MnFe4Pt2Ni3 (space group Pm), +1% uniaxial strain along [010] | PBE | density of electronic states g(E) within roughly 0.2 eV on either side of the Fermi level: 0.698 states/eV per atom | spin polarisation in the vicinity of the Fermi level: -43.71 % | max. atomic spin moment m$_s$: 3.381 μ_B | energy relative to the unstrained structure: 0.710 meV per atom | uniaxial stress (+ tensile, − compressive): 2.066 GPa
ThRh$_2$Si$_2$ (space group No. 139), biaxially strained by +1.2% in the (100) plane | r2SCAN | density of electronic states g(E) within roughly 0.2 eV on either side of the Fermi level: 0.499 states/eV per atom | energy relative to the unstrained structure: 4.269 meV per atom | mean in-plane stress σ$_∥$ (positive = tensile): 3.292 GPa
HfTi$_2$MoSi$_4$ (space group No. 25) | PBE | density of electronic states g(E) within roughly 0.2 eV on either side of the Fermi level: 0.572 states/eV per atom
Ca2TiMoO6 (space group Fm-3m) | PBEsol | density of electronic states g(E) within roughly 0.2 eV on either side of the Fermi level: 0.327 states/eV per atom
HfNb2TiC4 (space group C2/m), -1.5% biaxial strain in the (100) plane, other dimensions held | r2SCAN+rVV10 | density of electronic states g(E) within roughly 0.2 eV on either side of the Fermi level: 0.303 states/eV per atom
Sr$_2$Ti$_2$Bi$_2$OF$_2$ (space group No. 139) | r2SCAN | density of electronic states g(E) within roughly 0.2 eV on either side of the Fermi level: 0.414 states/eV per atom
B2 MgAg (space group No. 221), at 4 GPa | PBE | density of electronic states g(E) within roughly 0.2 eV on either side of the Fermi level: 0.266 states/eV per atom | avg. Fermi velocity v$_F$: 13.38 10⁵ m/s
Cr2WMoN4 (space group Cm), -2.4% biaxial strain in the (100) plane | PBE | density of electronic states g(E) within roughly 0.2 eV on either side of the Fermi level: 0.668 states/eV per atom | energy relative to the unstrained structure: 22.68 meV per atom | mean in-plane stress σ$_∥$ (positive = tensile): -16.74 GPa
Ga3B2P3Sb2 (space group R3m) | r2SCAN (remark: doubtful: the k-mesh, or the interpolation on it, may be too coarse) | density of electronic states g(E) within roughly 0.2 eV on either side of the Fermi level: 0.097 states/eV per atom
Re$_2$SSe$_2$Te (space group No. 156) | LDA | density of electronic states g(E) within roughly 0.2 eV on either side of the Fermi level: 0.793 states/eV per atom
Li$_3$Au$_3$PAs (space group No. 156) | r2SCAN+rVV10 | density of electronic states g(E) within roughly 0.2 eV on either side of the Fermi level: 0.097 states/eV per atom
Ag$_3$Sb (space group No. 187), biaxially strained by -2% in the (0001) plane | AM05 (remark: doubtful) | density of electronic states g(E) within roughly 0.2 eV on either side of the Fermi level: 0.317 states/eV per atom | avg. Fermi velocity v$_F$: 10.32 10⁵ m/s
TaW$_3$Si$_3$Ge (space group No. 25), biaxially strained by -2.4% in the (100) plane | r2SCAN | density of electronic states g(E) within roughly 0.2 eV on either side of the Fermi level: 0.512 states/eV per atom
NiFe (space group No. 166) | LDA | density of electronic states g(E) within roughly 0.2 eV on either side of the Fermi level: 1.078 states/eV per atom | avg. Fermi velocity v$_F$: 3.270 10⁵ m/s | spin polarisation in the vicinity of the Fermi level: -23.29 % | max. atomic spin moment m$_s$: 2.197 μ_B | total-energy difference E − E_P4mm: 37.78 meV per atom [measured: Fe0.5Ni0.5 (alloy, Fm-3m): ordered moment 2.54 μB (single crystal, for Fe, 300 K, disordered, neutron scattering)]
CaCu$_3$Zn$_2$ (space group No. 65) | WC | density of electronic states g(E) within roughly 0.2 eV on either side of the Fermi level: 0.433 states/eV per atom
LaNi$_2$P$_2$ (space group No. 139), under +1.2% shear between [110] and [001] | PBE | density of electronic states g(E) within roughly 0.2 eV on either side of the Fermi level: 0.388 states/eV per atom | energy relative to the unstrained structure: 0.691 meV per atom | τ$_{shear}$: 1.186 GPa